{"formula": "Ca2BiSb2", "sg": "Immm", "case": "+1.2% biaxial strain in the (100) plane", "xc": "rev-vdW-DF2", "remark": "without LO-TO splitting", "highest zone-center phonon frequency [cm-1]": 175}
{"formula": "Ta-W compound TaW", "sg": "Cmme, #67", "xc": "r2SCAN", "remark": "without LO-TO splitting", "highest zone-center phonon frequency [cm-1]": 198}
{"formula": "Co-Au-Sn compound CoAuSn4", "sg": "P4/mmm, #123", "xc": "PBEsol", "remark": "without LO-TO splitting", "highest zone-center phonon frequency [cm-1]": 174}
{"formula": "BaZnTe2O7", "sg": "Ama2", "case": "at 7.5 GPa", "xc": "PBEsol", "remark": "without LO-TO splitting", "highest zone-center phonon frequency [cm-1]": 793}
{"formula": "Y-Au-Ga compound Y3Au2Ga", "sg": "P4/mmm, #123", "case": "+1.5% [100] uniaxial strain", "xc": "r2SCAN", "remark": "without LO-TO splitting", "highest zone-center phonon frequency [cm-1]": 170}
{"formula": "ordered Mg0.5Hg0.5Se", "sg": "I-42d, #122", "case": "-1% [001] uniaxial strain", "xc": "r2SCAN", "remark": "without LO-TO splitting", "highest zone-center phonon frequency [cm-1]": 287}
{"formula": "Ga3Al2P3N2", "sg": "R3m, #160", "xc": "PET-OMAD-S (machine-learned potential)", "remark": "without LO-TO splitting", "highest zone-center phonon frequency [cm-1]": 594}
{"formula": "W3Mo3Al2", "sg": "R32", "xc": "PBEsol", "remark": "without LO-TO splitting", "highest zone-center phonon frequency [cm-1]": 354}
{"formula": "Mo-Ni-Al compound MoNiAl2", "sg": "Fm-3m, #225", "case": "(001) biaxial strain, ε = +1%", "xc": "HSE06", "remark": "without LO-TO splitting", "highest zone-center phonon frequency [cm-1]": 329}
{"formula": "BaAg2SiSe4", "sg": "I-42m, #121", "case": "(001) biaxial strain, ε = +1.5%", "xc": "PET-OMAD-S (machine-learned potential)", "remark": "without LO-TO splitting", "highest zone-center phonon frequency [cm-1]": 395}
{"formula": "ordered Hg0.25Zn0.75Se0.25Te0.75", "sg": "R3m, #160", "case": "under 3 GPa", "xc": "r2SCAN", "remark": "without LO-TO splitting", "highest zone-center phonon frequency [cm-1]": 231}
{"formula": "TiV2TaSi4", "sg": "Pmm2", "xc": "PBEsol", "remark": "without LO-TO splitting", "highest zone-center phonon frequency [cm-1]": 444}
{"formula": "La2AlInO6", "sg": "P21/c", "xc": "PBEsol", "remark": "without LO-TO splitting", "highest zone-center phonon frequency [cm-1]": 662}
{"formula": "ordered Hg0.25Zn0.75Se0.5Te0.5", "sg": "R3m, #160", "case": "uniaxial strain ∥ [1-100]: +2%, transverse dimensions constant", "xc": "Stillinger-Weber (force field)", "remark": "without LO-TO splitting", "highest zone-center phonon frequency [cm-1]": 305}
{"formula": "chalcopyrite magnesium silicon arsenide", "sg": "I-42d, #122", "case": "strained +5.4% in shear between [001] and [100]", "xc": "r2SCAN", "remark": "without LO-TO splitting", "highest zone-center phonon frequency [cm-1]": 397}
{"formula": "Zn-Rh-Pt compound ZnRh2Pt", "sg": "I4/mmm, #139", "xc": "MACE-MPA-0 (machine-learned potential)", "remark": "without LO-TO splitting", "highest zone-center phonon frequency [cm-1]": 205}